Calculated properties

PBE+U run on RbGd₂CuS₄ (space group Cmcm) finished: heat of formation = -1.88 eV per atom
GGA-PBEsol run on ordered Ge₂.₅Si₀.₅N₄ (space group F4̄3m), [111] axis strained uniaxially by +4.5% finished: lattice parameter along the a axis = 8.251 Å, density ρ = 5.962 g/cm3, mean nearest-neighbor separation = 1.904 Å, smallest first-neighbour distance of nitrogen = 1.819 Å, longest N bond length in the first coordination shell = 2.039 Å, avg. transverse strain ε_T = -0.495 %
PET-MAD-S 1.6 (machine-learned potential) run on ordered Cd₀.₇₅Zn₀.₂₅S (space group Pm), under biaxial strain of -0.5% in the (001) plane finished: V/N = 23.6 Å³/atom
GGA-PBE run on HfZrNi2Si4 (space group Pm), +1.5% biaxial strain in the (001) plane finished: electronic density of states near the Fermi level (within about 0.2 eV) = 0.309 states/eV per atom
GFN1-xTB (tight binding) run on Ge5Si3 (space group P3m1) finished: lowest Γ-point phonon frequency excluding acoustic modes (imaginary reported as negative) = 45.44 1/cm
GGA-PBEsol run on defect chalcopyrite MnGa₂S₄, magnetic moments reversed on every other (110) plane finished: highest spin magnetic moment among all atomic sites = 4.030 μ_B, energy relative to the FM-initialized state = -10.99 meV per Mn atom
r²SCAN run on Cu₃In₂AlO₆ (space group P3̄m1) (remark: doubtful: it includes the strain energy of another functional's geometry) finished: heat of formation = -1.53 eV per atom
PBEsol+U run on VCuBr₂F (space group P2/m), under 10 GPa finished: magnetic moment per atom = 0.60 Bohr magnetons per atom
MS2 run on Co₅CuSn₆ (space group P3̄m1) finished: electronic density of states near the Fermi level (within about 0.4 eV) = 0.690 states/eV per atom
GGA-PBEsol run on MgZn₂S₃ (space group Cm), Cm site ordering (remark: doubtful: it includes the strain energy of another functional's geometry) finished: ΔE vs. Imm2 order = 4.357 meV atom⁻¹
PET-OMAD-S (machine-learned potential) run on InGaPSb (space group Pmm2) finished: Debye temperature from elastic wave velocities = 245.2 K
r2SCAN+rVV10 run on ordered RuGe₀.₂₅Si₀.₇₅ (space group R3) finished: calculated energy gap = 0.24 eV